First-principles data

silicon vacancy (V_Si) in the vicinity of the Si(111)-SiO2 interface, 4.0 Å deep on the Si side of interface 1, 4 Si bonds at the site / TASK (remark: one site in one model; shallow levels aren't counted; a nearby site is lower; a lower state of another sort isn't counted) / stable charge with the Fermi level at the VBM of Si: 0.00 e / stable charge with the Fermi level at the CBM of Si: -2 e